{"compound": "4H-SiC (P63mc) with Mg on 2.78% of the Si sites (1.3×10²¹ cm⁻³)", "system": "periodic array of neutral dopants, site beside 4 C (quasi-cubic), at the undoped r2SCAN lattice, a competing form, moved to the site beside 4 C (hexagonal), site symmetry 3m", "method": "r²SCAN", "remark": "not checked against measurements", "energy relative to the preferred form with site symmetry 3m [eV]": 0.06, "mean nearest-neighbor distance of Mg [Å]": 2.094, "shortest nearest-neighbor distance of Mg [Å]": 2.093, "longest nearest-neighbor distance of Mg [Å]": 2.098, "displacement of Mg from the lattice site [Å]": 0.00, "magnetic moment per dopant [μB]": 2}